DFT results

Mg2InN (P6_3/mmc, no. 194)
functional: DFT (r2SCAN)
ΔEf: -0.6 eV atom⁻¹